* C on O's site near the interface of amorphous SiO2 on β-Ga2O3(-201), 3.2 Å into the β-Ga2O3 from interface 1: r²SCAN (remark: one site in one model; includes a wider rearrangement of the stack; an unsure charge correction; the same calculation in HSE06 missed its lab check) (+4/-2) charge-state transition level above the valence-band edge of β-Ga2O3 1.95 eV
* N on O's site with added H near the interface of amorphous Al2O3 on β-Ga2O3(-201), 3.3 Å into the β-Ga2O3 from interface 1: r²SCAN (remark: one site in one model; a metastable level in HSE06; the passivant doesn't stay bonded at the defect; the same calculation in HSE06 missed its lab check) (+2/+1) charge-state transition level above the valence-band edge of β-Ga2O3 0.59 eV